First-principles data

Crystal & Symmetry & Functional & CBM effective mass [m₀] \\
\hline
trigonal ordered Ga0.625Al0.375Se & P3m1 & PBE+D3(BJ) & 0.49 \\